Computed values

compound  symmetry  system  method  remark  result
monoclinic gallia  -  Al_Ga-Li_Ga associate, charge 0, spin 1, on the Ga site with 4 O at a mean 1.84 Å and the Ga site with 6 O at a mean 2.00 Å, about C1 symmetry, nucleus: O with 2 Ga at 1.89 to 2.01 Å and 1 Li at 1.96 Å, with the most spin  r2SCAN on HSE06 geometries  in a test radical the isotropic part was over 25% off the all-electron value  a_iso(¹⁷O) -50.1 MHz; axial component of the ¹⁷O hyperfine tensor, (A∥ − A_iso)/2 -57.1 MHz
ordered Hf0.5Zr0.5O2  Pc, #7  Y_Zr-H_i associate, polar orthorhombic phase, Hf and Zr in alternate (001) planes, charge +1, spin 1/2, about C1 symmetry, nucleus: O with 2 Hf at 2.06 to 2.33 Å, 1 Zr at 2.20 Å and 1 O at 2.34 Å, 2.34 Å from the atom with the most spin  DD-PBE0 on HSE06 geometries  a lower, rearranged state exists  a_iso(¹⁷O) -40.0 MHz; axial component of the ¹⁷O hyperfine tensor, (A∥ − A_iso)/2 -54.7 MHz; ¹⁷O quadrupole coupling constant -5.33 MHz; integrated spin magnetization in the atom's Voronoi volume 0.339 electrons
C-type yttrium(III) oxide  -  Ni_Y, charge -2, spin 1/2, on the Y site with 6 O at a mean 2.28 Å, about C1 symmetry, nucleus: O with 4 Y at 2.25 to 2.31 Å, 3.64 Å from the atom with the most spin  HSE  -  a_iso(¹⁷O) 2.75 MHz; axial component of the ¹⁷O hyperfine tensor, (A∥ − A_iso)/2 0.42 MHz; ¹⁷O quadrupole coupling constant -0.74 MHz; electric field gradient asymmetry parameter 0.73; integrated spin magnetization in the atom's Voronoi volume -0.010 electrons; l = 1 component of the spin population in the atom's PAW sphere -0.002 electrons
α-quartz germanium oxide  P3121, #152  N_O-H_i associate, charge +1, spin 1/2, about C1 symmetry, nucleus: O with 2 Ge at 1.73 to 1.75 Å, 2.73 Å from the atom with the most spin  PBEsol on HSE06 geometries  -  a_iso(¹⁷O) -6.33 MHz; axial component of the ¹⁷O hyperfine tensor, (A∥ − A_iso)/2 -8.96 MHz; ¹⁷O quadrupole coupling constant -6.89 MHz; integrated spin magnetization in the atom's Voronoi volume 0.054 electrons